Calculated properties

rhombohedral O$_{6}$Sc$_{2}$SnSr (R3) | MGGAC | mean electron mass: 0.54 m_e